Calculated properties

niobium titanium oxide (NbTi₅O₁₂) (C2/m, monoclinic), -2.4% biaxial strain parallel to (001), zero out-of-plane strain; PBEsol; avg. NN distance r_NN: 1.920 angstrom; minimum first-shell distance around O: 1.894 angstrom; maximum first-shell O–neighbour separation r_max: 1.978 angstrom
potassium magnesium arsenide (KMgAs) (P4/nmm, tetragonal); AM05; mean atomic volume: 26.9 Å³/atom
CdHgTe2 (R3m); PET-OMat-S (machine-learned potential); mean atomic volume: 36.7 Å³/atom
lanthanum rhodium boride (LaRh₃B) (Pm3̄m, cubic), +2.25% [001] uniaxial strain; r2SCAN; D(E) averaged from about 0.2 eV below to about 0.2 eV above E_F: 0.715 states/eV per atom; E(ε) − E(0): 5.651 meV per atom; uniaxial stress (+ tensile, − compressive): 5.092 GPa